First-principles data

| compound | system | method | remark | formation energy [eV] |
|---|---|---|---|---|
| InCrS3 | neutral vacant In site in a sheet, 20-atom supercell, referenced to the pure elements | GGA-PBEsol | doubtful: this method may have relaxed the cell to another structure than the given one | 2.80 |